First-principles data

Compound; Case; Method; Remark; Activation barrier from the separately adsorbed reactants [eV]
elementary step Rh(CH2CHCH2)(CO)2* + O* → Rh(CO)2* + CH2CHCH2O* on Rh(111); -; rev-vdW-DF2; "this method missed its lab check; the saddle is only one stage's, and another may be higher; DFT didn't follow the whole path"; 1.66
elementary step MoO2(CH3)I* + H* → MoO2I* + CH4* on Mo(110); -; RPBE//rev-vdW-DF2; "the saddle is only one stage's, and another may be higher; DFT didn't follow the whole path"; 0.48
reaction TiI4* + Si* → TiI3* + SiI* on Si-terminated TiSi(210) (axes b < c < a); -; RPBE//rev-vdW-DF2; -; 0.34
reaction Ru(chd)(CO)3* + O* → Ru(cyclo[CH2CHCHCHCHCH])(CO)3* + OH* on Ru(0001) precovered with 7.5 O per nm²; 1.59 nm² cell, chd: 1,3-cyclohexadiene; RPBE//rev-vdW-DF2; -; 1.82